Computed values

According to Meep, on r²SCAN with the gap of HSE06, La2IrO6 (space group P42/mnm) has a WGP ER (λ = 248 nm) of 2.2 dB and a transmission of the wire grid at 248 nm of 88 %. According to Meep, on r²SCAN, Hf2NbC3 (space group P-3m1) has a WGP ER (λ = 248 nm) of 36.2 dB and a transmission of the wire grid at 248 nm of 45 %. At the Meep, on r²SCAN with the gap of HSE06 level, Zn2MnTa2O8 (space group C2/c) shows a WGP ER (λ = 248 nm) of 7.4 dB and a transmission of the wire grid at 248 nm of 74 %. According to Meep, on r²SCAN+U with the gap of HSE06, Cu3MgV4O14 (space group P1) has a WGP ER (λ = 248 nm) of 14.0 dB and a transmission of the wire grid at 248 nm of 62 %. According to Meep, on r²SCAN with the gap of HSE06, M'-type GdTaO4 has a WGP ER (λ = 248 nm) of 0.2 dB and a transmission of the wire grid at 248 nm of 100 %. According to Meep, on r²SCAN, ZrPd6Zn (space group P4/mmm) has a WGP ER (λ = 248 nm) of 22.3 dB and a transmission of the wire grid at 248 nm of 46 %. At the Meep, on r²SCAN level, ThIr3B2 (space group P6/mmm) shows a WGP ER (λ = 248 nm) of 33.8 dB and a transmission of the wire grid at 248 nm of 44 %. At the Meep, on r²SCAN level, δ-AuSn shows a WGP ER (λ = 248 nm) of 13.3 dB and a transmission of the wire grid at 248 nm of 39 %. At the Meep, on r²SCAN with the gap of HSE06 level, MgOsF6 (space group R-3) shows a WGP ER (λ = 248 nm) of 0.1 dB and a transmission of the wire grid at 248 nm of 98 %. According to Meep, on r²SCAN, ScHf3N4 (space group Pm-3m) has a WGP ER (λ = 248 nm) of 16.3 dB and a transmission of the wire grid at 248 nm of 58 %. At the Meep, on PBEsol level, Pd2CuCd (space group P4/mmm) (gap: HSE06, wavelength: 248, period: 100, width: 30, height: 150) shows a WGP ER (λ = 248 nm) of 20.4 dB and a transmission of the wire grid at 248 nm of 43 %. According to Meep, on r²SCAN with the gap of HSE06, linnaeite (Co3S4) has a WGP ER (λ = 248 nm) of 38.3 dB and a transmission of the wire grid at 248 nm of 43 %. According to Meep, on r²SCAN, AcHg2O (space group P4/nmm) has a WGP ER (λ = 248 nm) of 9.1 dB and a transmission of the wire grid at 248 nm of 33 %. According to Meep, on r²SCAN+rVV10, YSbTe (space group P4/nmm) has a WGP ER (λ = 248 nm) of 33.2 dB and a transmission of the wire grid at 248 nm of 47 %. At the Meep, on r²SCAN+U with the gap of HSE06 level, NaFeW2O8 (space group P2/c) shows a WGP ER (λ = 248 nm) of 14.6 dB and a transmission of the wire grid at 248 nm of 61 %. According to Meep, on r²SCAN, Y3Rh2Si3 (space group Cmcm) has a WGP ER (λ = 248 nm) of 29.2 dB and a transmission of the wire grid at 248 nm of 44 %. According to Meep, on r²SCAN, MgMnSi (space group P4/nmm) has a WGP ER (λ = 248 nm) of 31.9 dB and a transmission of the wire grid at 248 nm of 46 %. At the Meep, on r²SCAN level, Sc3Co2ZnIn3 (space group P-6) shows a WGP ER (λ = 248 nm) of 27.7 dB and a transmission of the wire grid at 248 nm of 47 %. According to Meep, on r²SCAN, NdCu3Ni4O12 (space group Im-3) has a WGP ER (λ = 248 nm) of 12.3 dB and a transmission of the wire grid at 248 nm of 38 %. At the Meep, on r²SCAN level, Fe8Ir (space group I4/mmm) shows a WGP ER (λ = 248 nm) of 22.8 dB and a transmission of the wire grid at 248 nm of 49 %. According to Meep, on r²SCAN, Cu7Ag (space group Fm-3m) has a WGP ER (λ = 248 nm) of 21.8 dB and a transmission of the wire grid at 248 nm of 45 %. At the Meep, on r²SCAN level, Cu2GeTe3 (space group Imm2) shows a WGP ER (λ = 248 nm) of 28.7 dB and a transmission of the wire grid at 248 nm of 44 %. At the Meep, on r²SCAN+U with the gap of HSE06 level, NiFeO(PO4) (space group Pnma) shows a WGP ER (λ = 248 nm) of 7.9 dB and a transmission of the wire grid at 248 nm of 71 %. At the Meep, on r²SCAN level, Hf4PdC3 (space group R-3m) shows a WGP ER (λ = 248 nm) of 31.8 dB and a transmission of the wire grid at 248 nm of 44 %.